DFT results

Crystal, Space group, Functional, Result
AuAsO3, "C2/m, no. 12", r2SCAN meta-GGA, C_abs/V of a small sphere in water (400–700 nm) 0.85 μm²/μm³; C_abs/V of a small sphere in water (700–1350 nm) 0.87 μm²/μm³
Zn6Co6Mg, "Immm, no. 71", r2SCAN meta-GGA, E_f -0.03 eV atom⁻¹
AlMgY, "Imma, no. 74", r2SCAN meta-GGA, Mg–Mg nearest-neighbor distance 2.85 Å; shortest Mg–Al distance 2.89 Å; shortest Y–Al distance 3.35 Å
WVZn2O6, "P21/c, no. 14", r2SCAN+U, magnitude of the spin contribution to the vanadium magnetic moment in the presence of SOC 1.54 μ_B; magnitude of the spin contribution to the tungsten magnetic moment in the presence of SOC 0.42 μ_B
Pt3Rh8, "C2/m, no. 12", r2SCAN meta-GGA, DOS at E_F 1.37 per eV per atom
NpNa3F7, "Cm, no. 8", r2SCAN meta-GGA, conduction-band density-of-states effective mass 42 m0; conduction band effective density of states N_c at 300 K 6.8e+21 per cm³; energy of the next same-spin conduction band above the lowest conduction band 0.00 eV; energy separation to the opposite-spin conduction band minimum 0.54 eV; hole density-of-states effective mass 26 m0; N_v at 300 K 3.3e+21 per cm³
Sr3Cu4Si4, Immm, r2SCAN meta-GGA, real part of the dielectric function at 633 nm -1.3; imaginary part of the dielectric function at 633 nm 9.1
Ba8Pt3Au, R-3m, r2SCAN+rVV10, interstitial electron count per f.u. 0.03